First-principles data

We ran LAK on r²SCAN geometries on an O atom (bonded to 1 In, 1 Ga and 2 Zn at 1.90 to 2.18 Å) in low-density amorphous InGaZnO4 (5.53 g/cm³) (defect-free, quenched sample 7) (remark: such values missed their lab check; a learned potential made the glass; the sign means little, as η is near 1) and found that its quadrupole coupling C_Q of ¹⁷O is -1.81 MHz.